Calculated properties

We ran G0W0@r²SCAN, before the exciton on Al₂O₉Se₃ (P6₃/m) and found that its one-shot GW bandgap before subtracting the exciton binding energy is 7.71 eV.